{"formula": "reaction Zr(cyclo[C(CH3)CHCCHCH])(CH3O)(MeCp)(CH3)* → Zr(CH3O)(MeCp)(CH3)* + cyclo[C(CH3)CHCCHCH]* on Al-terminated D023-ZrAl3(110)", "xc": "rev-vdW-DF2", "remark": "this method puts whole depositions too far uphill", "reaction energy (each species adsorbed separately) [eV]": -0.04}
{"formula": "α-quartz SiO₂", "case": "Ga-K pair (Ga(Si)–Kᵢ), charge +1, spin 1/2, about C1 symmetry, nucleus: O with 2 Si at 1.60 to 1.63 Å, 2.52 Å from the atom with the most spin", "xc": "DD-PBE0 on HSE06 geometries", "remark": "HSE06, which gave the structure, may spread the hole too far", "isotropic ¹⁷O hyperfine coupling a [MHz]": -17.2, "axial ¹⁷O hyperfine coupling b (A∥ = a + 2b) [MHz]": -9.22, "quadrupole coupling eQVzz/h of ¹⁷O [MHz]": -5.21, "net spin on the atom (in its Voronoi cell) [electrons]": 0.047}
{"formula": "a single Cu adatom on two layers of pseudomorphic Ni on Ru(0001)", "xc": "transition-state theory on PBEsol", "remark": "not checked against measurements; the search for paths was incomplete; the adatom is metastable, as it's lower once it enters or rearranges the surface; a saddle lies slightly off the traced path; it's partly embedded in the top layer; the added element's arrangement is assumed; the prefactor is assumed, and may be tenfold off; only a scale, as the barrier is under 3 kT", "rate per path of exchange with a surface atom (400 °C) [s⁻¹]": 3e+11}
{"formula": "bare amorphous HfO₂ substrate", "case": "surface O atom (bonded to H and 2 Hf; donating an H bond to O; 0.5 Å below the adsorbate-free surface's top heavy atom) beside reacted acetic acid (split into C2H3O2 (on Hf) and H (on O)), adsorbate coverage of 0.84 per nm²", "xc": "r2SCAN on r2SCAN+rVV10 geometries", "remark": "one small patch, and a learned potential made the glass; other products may be lower", "Bader charge of O (ground state) [e]": -1.36, "Bader charge of O (with the core hole, counting its charge) [e]": -0.81}
{"formula": "reaction Cu(acac)2* → Cu(acac)* + acac* on Al/Cu-terminated θ-CuAl2(101)", "case": "acac: acetylacetonate", "xc": "RPBE//rev-vdW-DF2", "remark": "this method puts whole depositions too far uphill", "reaction energy (each species adsorbed separately) [eV]": -0.81}
{"formula": "near-surface outward diffusion of atomic O in the Si-terminated IrSi(011) slab", "case": "axis order b < a < c, weakest-bound atom of the adsorbed O layer, 5.1 nm⁻² or 4 per cell, with the others on the surface, most stable site (depth 2.15–4.3 Å) to most stable site (depth ≤ 2.15 Å)", "xc": "RPBE on rescaled rev-vdW-DF2 geometries", "remark": "not checked against measurements; the layer reconstructs the surface, and other reconstructions may be lower; a whole plane shifted sideways, so it may depend on the slab's size; metastable, as a structure with another adatom moved lies lower; the saddle leads to a state with a displaced host atom; the saddle leads to a state with another adatom moved; not the effective barrier, as the route passes a lower minimum that would trap the atom", "energy of the saddle point relative to the starting site (without zero-point energy) [eV]": 0.69}
{"formula": "InGaZnO4", "sg": "P2/m", "case": "Mg on Zn's site next to Zn on Ga's site, with its cations ordered, net spin 1 μB at charge 0 and 0 μB at charge -1", "xc": "HISS", "remark": "such values missed their lab check", "vertical emission energy if radiative (electron capture at charge 0) [eV]": 1.58, "vertical photoionization energy (electron release from charge -1) [eV]": 3.97, "vertical emission energy if radiative (hole capture at charge -1) [eV]": 0.08, "vertical photoionization energy (hole release from charge 0) [eV]": 2.46}
{"formula": "the reaction SiH3N(CH3)2* → N(CH3)2* + SiH3* on Si-terminated TaSi2(10-12) precovered with 7.9 CH3 per nm²", "case": "1.53 nm² cell", "xc": "rev-vdW-DF2", "remark": "this method missed its lab check on clean surfaces' barriers; the surface itself rearranges; an adsorbed state may be short-lived; it may split as it lands; the layer has a lower arrangement that the search missed; the saddle has no imaginary mode on a rigid slab; the layer rearranges into a higher form than its reference, and a lower one may exist", "activation barrier from the adsorbed reactant [eV]": 1.43}